Calculated properties

[PBEsol ΔSCF on r2SCAN+rVV10 geometries] (101) face of alpha-cristobalite SiO2 carrying 4.9 hydroxyls per square nanometre as single silanols, C atom (in C3H7ClSi; bonded to 2 H, C and Si) of the adsorbed product of the step O-Si(nPr)Cl2* + H → O-Si(nPr)Cl* + HCl (earlier: Si(nPr)Cl3 binds at O-H and loses Cl as HCl), surface coverage 0.61 nm⁻² (remark: not checked against measurements; the product may have lower forms): core-level C 1s binding-energy shift (relative to C bonded to 2 H, C and Si in gaseous Si(nPr)Cl3) = -0.67 eV
[a collision-limit estimate on r2SCAN-D4//PBE0-D3(BJ)] gas-phase reaction Zr(NMe2)2(OiPr)2 → Zr(NMe2)(OiPr)2 + NMe2 (remark: not checked against measurements): log₁₀ of the upper-bound high-pressure-limit rate coefficient in s⁻¹ at 200 °C = -16.9, log₁₀ of the upper-bound high-pressure-limit rate coefficient in s⁻¹ at 300 °C = -10.5, log₁₀ of the upper-bound high-pressure-limit rate coefficient in s⁻¹ at 400 °C = -6.0
[optB88-vdW//rev-vdW-DF2] the reaction SiClI* → SiI* + Cl* on Si-terminated Mo3Si(110) (remark: not checked against measurements): ΔE_rxn (species adsorbed separately) = 0.17 eV
[a collision-limit estimate on CCSD(T)//PBE0-D3(BJ) with Lindemann falloff] gas-phase reaction TaI3 → TaI2 + I (remark: not checked against measurements; a ground state's spin is unsure): log10 of an upper bound on the rate constant in s⁻¹ at 300 °C, in 100 Pa of N2 = -15.3